Simulation summary

We ran LDA+SOC on TiAl3-type VPd<sub>3</sub> and found that its density of states within about 0.2 eV of the Fermi level is 0.915 states/eV per atom and its largest spin moment on one atom is 0.022 μB.

When K<sub>3</sub>Ag<sub>2</sub>AuAs<sub>2</sub> (space group C2/m, No. 12) (-2.4% biaxial strain in the (001) plane) is calculated with SCAN+rVV10, the theoretical band gap is 0.94 eV.

When Sc8Ge4S (space group R-3m) (at 5 GPa) is calculated with mTASK (remark: doubtful: the average over energy may be far from the value at the Fermi level itself, and can even change the other way), the density of states within about 0.4 eV of the Fermi level is 0.732 states/eV per atom.

When FeHf<sub>2</sub>Si<sub>2</sub> (space group Immm, No. 71) is calculated with vdW-DF-cx (remark: doubtful: it includes the strain energy of another functional's geometry), the formation energy is -0.81 eV/atom.

When CuSi<sub>2</sub> (space group Fm-3m, No. 225) is calculated with PET-OMat-S (machine-learned potential), the elastic constant C11 is 126.6 GPa, the elastic constant C12 is 110.1 GPa and the elastic constant C44 is -28.24 GPa.

When PtPd<sub>2</sub>Sn (space group P4/mmm, No. 123) is calculated with PET-MAD-S 1.6 (machine-learned potential), the elastic Debye temperature is 266.4 K.

We ran HSE06+D3 on Na2H16SO12 (space group P-1) and found that its lattice constant a is 7.871 Å, its lattice constant b is 8.064 Å, its lattice constant c is 8.215 Å, its density is 1.833 g/cm³, its mean distance to the nearest neighbour is 1.145 Å and its shortest distance from Na to its first shell of neighbours is 2.327 Å.

We ran mBEEF on MgLaNi<sub>2</sub>Bi<sub>2</sub> (space group P-3m1, No. 164) and found that its formation energy is -0.48 eV/atom.

We ran EAM (force field) on Ni3CuAl6 (space group P3m1) and found that its bulk modulus is 86 GPa.

We ran WC on Co3Ga (space group Pm-3m) (-2% biaxial strain in the (001) plane) and found that its magnetic moment is 0.97 μB/atom.

When C5FeO5 (space group C2/c) (at 1 GPa) is calculated with r2SCAN0, the theoretical smallest direct gap is 5.805 eV.

When Zr6RuSe (space group P-1) is calculated with PBEsol, the density of states within about 0.2 eV of the Fermi level is 0.805 states/eV per atom, the shear modulus (Hill average) is 30.07 GPa, the Young's modulus (Hill average) is 82.54 GPa, the Poisson's ratio (Hill average) is 0.373, the longitudinal speed of sound in a polycrystal is 4.546 km/s and the transverse speed of sound in a polycrystal is 2.048 km/s.